formula, case, theory, Si-F distance at the transition state (a bond that the reaction forms) [Å], "O···H distance in the TS, shorter of the two bonds that form [Å]", "O-H bond length at the saddle point, longer of two new bonds [Å]", scissile F–H bond length in the transition structure [Å], scissile O–H bond length in the transition structure [Å], scissile Si–O bond length in the transition structure [Å]
α-cristobalite SiO₂(101) with 4.9 × 10¹⁴ Si-H cm⁻², "etch step (*O)3SiH + HF(g) + H2O(g) → (*O)2SiHF + *OH + H2O(g) (HF breaking the Si-O back bond, with H2O as the proton's relay), 1.63 nm² supercell", r²SCAN+rVV10, 1.75, 1.01, 1.27, 1.54, 1.17, 1.79